wurtzite AlN (P63mc), Cl on N's site, charge +1, spin 1/2, about Cs symmetry, nucleus: N with 4 Al at 1.85 to 1.90 Å, 3.21 Å from the atom with the most spin | PBEsol on HSE06 geometries | ¹⁴N isotropic hyperfine coupling constant: 30.6 MHz | ¹⁴N dipolar HFCC A_dip (A∥ = A_iso + 2A_dip): 1.91 MHz | ¹⁴N nuclear quadrupole coupling constant: -0.09 MHz | net spin within the atom's Voronoi cell: 0.055 electrons
beta-silicon nitride, Ti at the Si position, charge -1, spin 1/2, about Cs symmetry, nucleus: N with 2 Si at 1.67 Å and 1 Ti at 1.94 Å, 1.94 Å from the atom with the most spin | HSE06 | ¹⁴N isotropic hyperfine coupling constant: -4.56 MHz | ¹⁴N dipolar HFCC A_dip (A∥ = A_iso + 2A_dip): -0.70 MHz | ¹⁴N nuclear quadrupole coupling constant: 1.31 MHz | asymmetry parameter η: 0.12 | net spin within the atom's Voronoi cell: 0.012 electrons | local s-channel spin population (PAW-sphere projection): -0.002 electrons
baddeleyite-type hafnium oxide, N at the O position neighboring a vacant O site, charge 0, spin 1/2, on the O site with 4 Hf at a mean 2.20 Å and the O site with 3 Hf at a mean 2.08 Å, about C1 symmetry, nucleus: N with 4 Hf at 2.08 to 2.20 Å, part of the defect, 4.38 Å from the atom with the most spin | HSE06 | ¹⁴N isotropic hyperfine coupling constant: 3.62 MHz | ¹⁴N dipolar HFCC A_dip (A∥ = A_iso + 2A_dip): 1.82 MHz | net spin within the atom's Voronoi cell: 0.060 electrons | local s-channel spin population (PAW-sphere projection): 0.001 electrons | p-projected spin magnetization within the atom's PAW sphere: 0.017 electrons
wurtzite GaN (P63mc), Sn on Ga's site next to a vacancy of Ga, charge -1, spin 1/2, about C1 symmetry, nucleus: N with 4 Ga at 1.94 to 1.96 Å, 2.97 Å from the atom with the most spin, the higher in isotropic coupling's size of 2 such | PBEsol on HSE06 geometries | ¹⁴N isotropic hyperfine coupling constant: 4.09 MHz | ¹⁴N dipolar HFCC A_dip (A∥ = A_iso + 2A_dip): 2.24 MHz | ¹⁴N nuclear quadrupole coupling constant: -0.07 MHz | net spin within the atom's Voronoi cell: 0.042 electrons
sinoite (disilicon dinitride oxide), H in an interstitial position, charge 0, spin 1/2, about Cs symmetry, nucleus: N with 3 Si at 1.72 to 1.73 Å, 2.92 Å from the atom with the most spin, mean of 2 alike | r2SCAN on HSE06 geometries (remark: this charge is never the stable one; in a test radical the isotropic part was over 25% off the all-electron value) | ¹⁴N isotropic hyperfine coupling constant: 0.40 MHz | ¹⁴N dipolar HFCC A_dip (A∥ = A_iso + 2A_dip): 0.53 MHz
alpha-alumina, C at the Al position neighboring N at the O position, charge +1, spin 1/2, about C1 symmetry, nucleus: N with 1 C at 1.33 Å and 2 Al at 2.05 to 2.13 Å, part of the defect and with the most spin | PBEsol on HSE06 geometries (remark: this charge is never the stable one) | ¹⁴N isotropic hyperfine coupling constant: 17.8 MHz | ¹⁴N dipolar HFCC A_dip (A∥ = A_iso + 2A_dip): 25.0 MHz | ¹⁴N nuclear quadrupole coupling constant: -3.15 MHz | net spin within the atom's Voronoi cell: 0.484 electrons
4H-silicon carbide, F at the C position neighboring N in an interstitial position, 4H polytype, charge +1, spin 1/2, on the hexagonal site of C, about Cs symmetry, nucleus: N with 3 Si at 1.78 to 1.86 Å and 1 F at 1.96 Å, part of the defect and with the most spin | HSE06 (remark: a lower, rearranged state exists) | ¹⁴N isotropic hyperfine coupling constant: 35.5 MHz | ¹⁴N dipolar HFCC A_dip (A∥ = A_iso + 2A_dip): 37.7 MHz | ¹⁴N nuclear quadrupole coupling constant: 2.61 MHz | asymmetry parameter η: 0.09 | net spin within the atom's Voronoi cell: 0.704 electrons | local s-channel spin population (PAW-sphere projection): 0.022 electrons